Computed values

VMnFeGa in F-43m was studied in r²SCAN (remark: doubtful), where its compression modulus equals 121 GPa.
Within MN12-SX, Mg2CdAs2O8 in P-1 (on the lattice of Mg2CuAs2O8) is found to have a calculated Eg (direct) of 4.656 eV.